{"compound": "In-Ga-O in the amorphous phase (In:Ga at. ratio 1:5)", "system": "O atom (bonded to 1 In and 2 Ga; to 1 In and 1 Ga without the defect; 2.56 Å from the defect) at an O vacancy (charge 0; the missing O was bonded to 4 Ga; nearest metals Ga at 1.5 Å, Ga at 2.0 Å, Ga at 2.3 Å, Ga at 2.4 Å and Ga at 3.3 Å)", "method": "DFT-r2SCAN", "remark": "not checked against measurements; a learned potential made the glass; with the core hole its sign may differ", "initial-state contribution to the O 1s binding energy shift from the average over O atoms in the defect-free film [eV]": -0.22, "O 1s BE shift (initial state only, same atom, defective minus pristine) [eV]": 0.23}
{"compound": "amorphous In-Ga-Zn oxide (In:Ga:Zn = 1:4:1)", "system": "O atom (bonded to 2 In and 1 Ga; 2.70 Å from the defect) at an O vacancy holding two H (charge 0; as two H on metals; the missing O was bonded to 3 Ga; nearest metals Ga at 2.1 Å, Ga at 2.3 Å, Ga at 2.9 Å, Zn at 3.0 Å and Ga at 3.2 Å)", "method": "DFT-r2SCAN", "remark": "not checked against measurements; a learned potential made the glass; includes a lasting rearrangement of the glass; with the core hole its sign may differ", "initial-state contribution to the O 1s binding energy shift from the average over O atoms in the defect-free film [eV]": -0.02, "O 1s BE shift (initial state only, same atom, defective minus pristine) [eV]": -0.15}
{"compound": "amorphous In-Zn oxide (In:Zn = 1:5)", "system": "O atom (bonded to 1 In and 3 Zn; 3.99 Å from the defect) at interstitial H (charge -1; as H on metal; nearest metals Zn at 1.7 Å, Zn at 1.7 Å, Zn at 2.9 Å, Zn at 3.1 Å and Zn at 3.2 Å)", "method": "DFT-r2SCAN", "remark": "not checked against measurements; a learned potential made the glass; usually not the lowest form at this charge; without the cell's charged background, about 0.2 eV higher per unit of positive charge; with the core hole its sign may differ", "initial-state contribution to the O 1s binding energy shift from the average over O atoms in the defect-free film [eV]": -0.58, "O 1s BE shift (initial state only, same atom, defective minus pristine) [eV]": 0.06}
{"compound": "amorphous In-Zn oxide (In:Zn = 1:2)", "system": "O atom (bonded to 1 In and 3 Zn; 3.68 Å from the defect) at an O vacancy holding two H (charge 0; as two H on metals; the missing O was bonded to 1 In and 3 Zn; nearest metals Zn at 1.9 Å, Zn at 2.0 Å, In at 2.1 Å, Zn at 2.7 Å and Zn at 2.9 Å)", "method": "DFT-r2SCAN", "remark": "not checked against measurements; a learned potential made the glass; with the core hole its sign may differ", "initial-state contribution to the O 1s binding energy shift from the average over O atoms in the defect-free film [eV]": -0.07, "O 1s BE shift (initial state only, same atom, defective minus pristine) [eV]": -0.01}
{"compound": "Ga-Zn-O in the amorphous phase (Ga:Zn at. ratio 5:1)", "system": "O atom (bonded to 3 Ga; 3.76 Å from the defect) at interstitial H (charge +1; as a hydroxyl; nearest metals Ga at 2.3 Å, Ga at 2.4 Å, Ga at 2.6 Å, Zn at 2.6 Å and Ga at 3.1 Å)", "method": "DFT-r2SCAN", "remark": "not checked against measurements; a learned potential made the glass; without the cell's charged background, about 0.2 eV higher per unit of positive charge; with the core hole its sign may differ", "initial-state contribution to the O 1s binding energy shift from the average over O atoms in the defect-free film [eV]": 0.72, "O 1s BE shift (initial state only, same atom, defective minus pristine) [eV]": 0.13}
{"compound": "amorphous InGaZnO₄ with a low mass density of 5.24 g cm⁻³", "system": "O atom (bonded to 2 In and 1 Zn; 2.79 Å from the defect) at an O vacancy with one H 3.1 Å away (charge -1; as H on metal; the missing O was bonded to 1 In, 2 Ga and 1 Zn; the metals nearest to the vacant site are Zn at 1.6 Å, In at 2.0 Å, Ga at 2.3 Å, In at 3.2 Å and Ga at 3.4 Å)", "method": "DFT-r2SCAN", "remark": "not checked against measurements; a learned potential made the glass; it may ionize in a larger cell; metals trap two of the electrons, and in HSE06 such forms are almost never as stable as charge +1; without the cell's charged background, about 0.2 eV higher per unit of positive charge; with the core hole its sign may differ", "initial-state contribution to the O 1s binding energy shift from the average over O atoms in the defect-free film [eV]": -0.45, "O 1s BE shift (initial state only, same atom, defective minus pristine) [eV]": -0.18}
{"compound": "glassy Ga₂O₃", "system": "O atom (bonded to 3 Ga; 3.21 Å from the defect) at an O vacancy (charge +2; the missing O was bonded to 3 Ga; nearest metals Ga at 1.6 Å, Ga at 2.1 Å, Ga at 2.2 Å, Ga at 3.1 Å and Ga at 3.3 Å)", "method": "DFT-r2SCAN", "remark": "not checked against measurements; a learned potential made the glass; includes a lasting rearrangement of the glass; without the cell's charged background, about 0.2 eV higher per unit of positive charge; with the core hole its sign may differ", "initial-state contribution to the O 1s binding energy shift from the average over O atoms in the defect-free film [eV]": 0.56, "O 1s BE shift (initial state only, same atom, defective minus pristine) [eV]": 0.00}
{"compound": "a-InGaZnO (In:Ga:Zn = 2:3:1)", "system": "O atom (of a hydroxyl; neighbours Ga at 1.86 Å (which has 4 O), In at 2.11 Å (6 O); H at 1.023 Å; 1.02 Å from the defect) at interstitial H (charge +1; as a hydroxyl; nearest metals Ga at 2.3 Å, In at 2.6 Å, In at 2.7 Å, In at 2.9 Å and In at 2.9 Å)", "method": "DFT-r2SCAN", "remark": "not checked against measurements; a learned potential made the glass; without the cell's charged background, about 0.2 eV higher per unit of positive charge; with the core hole its sign may differ", "initial-state contribution to the O 1s binding energy shift from the average over O atoms in the defect-free film [eV]": 0.37, "O 1s BE shift (initial state only, same atom, defective minus pristine) [eV]": 0.39}
{"compound": "Ga-Zn-O in the amorphous phase (Ga:Zn at. ratio 2:1)", "system": "O atom (bonded to 3 Ga; 2.85 Å from the defect) at interstitial H (charge -1; as H on metal; nearest metals Zn at 1.6 Å, Ga at 1.9 Å, Ga at 2.9 Å, Ga at 2.9 Å and Ga at 3.0 Å)", "method": "DFT-r2SCAN", "remark": "not checked against measurements; a learned potential made the glass; usually not the lowest form at this charge; without the cell's charged background, about 0.2 eV higher per unit of positive charge; with the core hole its sign may differ", "initial-state contribution to the O 1s binding energy shift from the average over O atoms in the defect-free film [eV]": -0.17, "O 1s BE shift (initial state only, same atom, defective minus pristine) [eV]": -0.21}
{"compound": "In-Zn-O in the amorphous phase (In:Zn at. ratio 2:1)", "system": "O atom (bonded to 1 In and 2 Zn; 3.78 Å from the defect) at interstitial H (charge +1; as a hydroxyl; nearest metals Zn at 2.3 Å, In at 2.6 Å, In at 2.7 Å, In at 2.7 Å and In at 2.8 Å)", "method": "DFT-r2SCAN", "remark": "not checked against measurements; a learned potential made the glass; the structure isn't a minimum in HSE06; without the cell's charged background, about 0.2 eV higher per unit of positive charge; with the core hole its sign may differ", "initial-state contribution to the O 1s binding energy shift from the average over O atoms in the defect-free film [eV]": -0.13, "O 1s BE shift (initial state only, same atom, defective minus pristine) [eV]": 0.17}
{"compound": "amorphous In-Ga oxide (In:Ga = 1:1)", "system": "O atom (of a hydroxyl; neighbours Ga at 1.95 Å (which has 5 O), In at 2.16 Å (5 O); H at 0.975 Å; 0.98 Å from the defect) at interstitial H (charge +1; as a hydroxyl; nearest metals Ga at 2.4 Å, Ga at 2.4 Å, In at 2.8 Å, In at 2.9 Å and Ga at 3.0 Å)", "method": "DFT-r2SCAN", "remark": "not checked against measurements; a learned potential made the glass; includes a lasting rearrangement of the glass; without the cell's charged background, about 0.2 eV higher per unit of positive charge; with the core hole its sign may differ", "initial-state contribution to the O 1s binding energy shift from the average over O atoms in the defect-free film [eV]": 0.54, "O 1s BE shift (initial state only, same atom, defective minus pristine) [eV]": 0.87}
{"compound": "a-InGaZnO (In:Ga:Zn = 1:3:2)", "system": "O atom (bonded to 2 In, 1 Ga and 1 Zn; 3.46 Å from the defect) at an O vacancy holding one H (charge +1; as H on metal; the missing O was bonded to 2 In and 1 Ga; nearest metals In at 1.9 Å, In at 2.1 Å, Ga at 2.8 Å, Zn at 3.3 Å and Ga at 3.4 Å)", "method": "DFT-r2SCAN", "remark": "not checked against measurements; a learned potential made the glass; without the cell's charged background, about 0.2 eV higher per unit of positive charge; with the core hole its sign may differ", "initial-state contribution to the O 1s binding energy shift from the average over O atoms in the defect-free film [eV]": 0.24, "O 1s BE shift (initial state only, same atom, defective minus pristine) [eV]": 0.14}
{"compound": "In-Ga-O in the amorphous phase (In:Ga at. ratio 2:1)", "system": "O atom (bonded to 3 In; to 3 In and 1 Ga without the defect; 2.27 Å from the defect) at an O vacancy (charge +2; the missing O was bonded to 4 In; nearest metals In at 2.1 Å, In at 2.2 Å, In at 2.4 Å, In at 2.7 Å and In at 3.2 Å)", "method": "DFT-r2SCAN", "remark": "not checked against measurements; a learned potential made the glass; without the cell's charged background, about 0.2 eV higher per unit of positive charge; with the core hole its sign may differ", "initial-state contribution to the O 1s binding energy shift from the average over O atoms in the defect-free film [eV]": -0.56, "O 1s BE shift (initial state only, same atom, defective minus pristine) [eV]": -0.28}
{"compound": "a-InGaZnO (In:Ga:Zn = 1:2:1)", "system": "O atom (bonded to 2 In, 1 Ga and 1 Zn; 2.89 Å from the defect) at an O vacancy (charge +2; the missing O was bonded to 1 In, 2 Ga and 1 Zn; nearest metals In at 2.2 Å, Ga at 2.3 Å, Ga at 2.3 Å, Zn at 2.4 Å and Ga at 3.2 Å)", "method": "DFT-r2SCAN", "remark": "not checked against measurements; a learned potential made the glass; includes a lasting rearrangement of the glass; without the cell's charged background, about 0.2 eV higher per unit of positive charge; with the core hole its sign may differ", "initial-state contribution to the O 1s binding energy shift from the average over O atoms in the defect-free film [eV]": 0.02, "O 1s BE shift (initial state only, same atom, defective minus pristine) [eV]": 0.09}
{"compound": "a-InGaZnO (In:Ga:Zn = 3:2:1)", "system": "O atom (bonded to 2 In and 1 Ga; to 3 In and 1 Ga without the defect; 3.27 Å from the defect) at an O vacancy (charge 0; the missing O was bonded to 4 In; nearest metals In at 1.7 Å, In at 2.1 Å, In at 2.1 Å, In at 2.3 Å and Ga at 3.3 Å)", "method": "DFT-r2SCAN", "remark": "not checked against measurements; a learned potential made the glass; with the core hole its sign may differ", "initial-state contribution to the O 1s binding energy shift from the average over O atoms in the defect-free film [eV]": 0.29, "O 1s BE shift (initial state only, same atom, defective minus pristine) [eV]": -0.01}
{"compound": "Ga-Zn-O in the amorphous phase (Ga:Zn at. ratio 1:2)", "system": "O atom (bonded to 2 Ga and 1 Zn; 3.80 Å from the defect) at an O vacancy with one H 2.6 Å away (charge -1; as H on metal; the missing O was bonded to 4 Zn; the metals nearest to the vacant site are Zn at 1.5 Å, Zn at 1.6 Å, Zn at 1.8 Å, Zn at 2.1 Å and Zn at 3.5 Å)", "method": "DFT-r2SCAN", "remark": "not checked against measurements; a learned potential made the glass; metals trap two of the electrons, and in HSE06 such forms are almost never as stable as charge +1; without the cell's charged background, about 0.2 eV higher per unit of positive charge; with the core hole its sign may differ", "initial-state contribution to the O 1s binding energy shift from the average over O atoms in the defect-free film [eV]": -0.24, "O 1s BE shift (initial state only, same atom, defective minus pristine) [eV]": -0.09}
{"compound": "In-Zn-O in the amorphous phase (In:Zn at. ratio 5:1)", "system": "O atom (bonded to 4 In; 3.09 Å from the defect) at an O vacancy holding one H (charge +1; as H on metal; the missing O was bonded to 3 In and 1 Zn; nearest metals In at 2.1 Å, In at 2.2 Å, In at 2.6 Å, Zn at 3.3 Å and In at 3.4 Å)", "method": "DFT-r2SCAN", "remark": "not checked against measurements; a learned potential made the glass; without the cell's charged background, about 0.2 eV higher per unit of positive charge; with the core hole its sign may differ", "initial-state contribution to the O 1s binding energy shift from the average over O atoms in the defect-free film [eV]": -0.17, "O 1s BE shift (initial state only, same atom, defective minus pristine) [eV]": 0.08}
{"compound": "a-InGaZnO (In:Ga:Zn = 5:1:6)", "system": "O atom (bonded to 3 In and 1 Ga; 3.87 Å from the defect) at an O vacancy with one H 3.7 Å away (charge -1; as H on metal; the missing O was bonded to 2 In and 2 Zn; the metals nearest to the vacant site are Zn at 1.8 Å, In at 2.0 Å, Zn at 2.3 Å, In at 2.7 Å and In at 3.4 Å)", "method": "DFT-r2SCAN", "remark": "not checked against measurements; a learned potential made the glass; it may ionize in a larger cell; metals trap two of the electrons, and in HSE06 such forms are almost never as stable as charge +1; without the cell's charged background, about 0.2 eV higher per unit of positive charge; with the core hole its sign may differ", "initial-state contribution to the O 1s binding energy shift from the average over O atoms in the defect-free film [eV]": 0.10, "O 1s BE shift (initial state only, same atom, defective minus pristine) [eV]": 0.02}
{"compound": "amorphous In-Ga oxide (In:Ga = 3:1)", "system": "O atom (bonded to 4 In; 2.70 Å from the defect) at interstitial H (charge +1; as a hydroxyl; nearest metals In at 2.5 Å, In at 2.7 Å, In at 2.9 Å, In at 3.0 Å and In at 3.1 Å)", "method": "DFT-r2SCAN", "remark": "not checked against measurements; a learned potential made the glass; without the cell's charged background, about 0.2 eV higher per unit of positive charge; with the core hole its sign may differ", "initial-state contribution to the O 1s binding energy shift from the average over O atoms in the defect-free film [eV]": 0.47, "O 1s BE shift (initial state only, same atom, defective minus pristine) [eV]": 0.31}
{"compound": "a-InGaZnO (In:Ga:Zn = 5:1:3)", "system": "O atom (bonded to 1 Ga and 2 Zn; 3.61 Å from the defect) at an O vacancy holding one H (charge -1; as H on metal; the missing O was bonded to 4 In; nearest metals In at 1.7 Å, In at 1.8 Å, In at 2.2 Å, In at 2.4 Å and Zn at 3.2 Å)", "method": "DFT-r2SCAN", "remark": "not checked against measurements; a learned potential made the glass; it may ionize in a larger cell; metals trap two of the electrons, and in HSE06 such forms are almost never as stable as charge +1; without the cell's charged background, about 0.2 eV higher per unit of positive charge; with the core hole its sign may differ", "initial-state contribution to the O 1s binding energy shift from the average over O atoms in the defect-free film [eV]": 0.01, "O 1s BE shift (initial state only, same atom, defective minus pristine) [eV]": 0.02}
{"compound": "a-InGaZnO (In:Ga:Zn = 3:1:1)", "system": "O atom (bonded to 3 In; 2.48 Å from the defect) at an O vacancy (charge +2; the missing O was bonded to 3 In and 1 Zn; nearest metals In at 2.5 Å, In at 2.6 Å, Zn at 2.7 Å, In at 2.9 Å and In at 3.4 Å)", "method": "DFT-r2SCAN", "remark": "not checked against measurements; a learned potential made the glass; without the cell's charged background, about 0.2 eV higher per unit of positive charge; with the core hole its sign may differ", "initial-state contribution to the O 1s binding energy shift from the average over O atoms in the defect-free film [eV]": 0.18, "O 1s BE shift (initial state only, same atom, defective minus pristine) [eV]": 0.31}